According to HISS, tetragonal Y₂Pd₃ZnSi₄ (space group P4̄m2, no. 115) has a density of states within about 0.2 eV of the Fermi level of 0.230 states/eV per atom.
According to PET-OMat-S (machine-learned potential), tetragonal Ti₅Ru₃ (space group P4/mmm, no. 123) ((100) biaxial strain, ε = +1.6%) has an energy relative to the unstrained cell of 8.097 meV/atom and a mean in-plane stress, positive in tension of 5.230 GPa.
According to PBEsol, tetragonal Sr₂Ti₂Sb₂OF₂ (space group I4/mmm, no. 139) ((001) biaxial strain, ε = +1%) has a density of states within about 0.2 eV of the Fermi level of 0.413 states/eV per atom, an energy relative to the unstrained cell of 1.742 meV/atom and a mean in-plane stress, positive in tension of 1.585 GPa.
At the revTPSS level, CdPbHg6Se8 (space group Pm) shows a volume of 31.0 Å³/atom.
At the HISS+SOC level, Nb8Ni3Pd (space group C2/m) shows a volume of 15.6 Å³/atom.
According to HISS, monoclinic Th₂NAsO (space group Cm, no. 8) (remark: doubtful: it includes the strain energy of another functional's geometry) has an energy relative to the P3m1 order of 0.715 meV/atom.
At the PET-OMat-S (machine-learned potential) level, trigonal Lu₂C (space group P3̄m1, no. 164) (fixed Sc₂C cell) shows a shear modulus (Hill average) of 34.16 GPa, a Young's modulus (Hill average) of 93.17 GPa, an elastic constant C11 of 205.0 GPa, an elastic constant C12 of 90.43 GPa, an elastic constant C13 of 53.78 GPa and an elastic constant C33 of 220.8 GPa.
At the HSE06 level, tetragonal NaLiCrO₄ (space group I4̄, no. 82) shows a calculated smallest direct gap of 4.689 eV.
At the PBEsol level, tetragonal Cr₂Rh₃ (space group I4/mmm, no. 139) shows a volume of 12.6 Å³/atom.
At the PBEsol level, rhombohedral Mo₂ZnC (space group R3m, no. 160) shows a volume of 12.9 Å³/atom.
According to r2SCAN, monoclinic Cu₄BeZnGe₂Se₆Te₂ (space group Pm, no. 6) ((001) biaxial strain, ε = +1.6%) has a longest distance from Cu to its first shell of neighbours of 2.551 Å and a strain normal to the (001) plane of -0.987 %.
At the r2SCAN level, rhombohedral VSiC₂ (space group R3m, no. 160) shows a formation energy of -0.04 eV/atom.